Q: What does MACE-MPA-0 (machine-learned potential) give for zinc-blende Si₀.₅Ge₀.₅?
A: The isotropic shear modulus μ (Hill approximation) is 42.90 GPa, the Hill-averaged Young's modulus is 108.1 GPa and the total-energy difference E − E_Pmm2 is 9.94 meV per atom.